First-principles data

LDA gives BaSO4 (I41/amd) (remark: doubtful) a hole mass (harmonic mean over directions) of 5.017 m_e.